According to DFT (PBEsol), the (0001) surface of CoCu2 (P-3m1) (6.3 Å film) has an E_vac − E_F of 4.99 eV.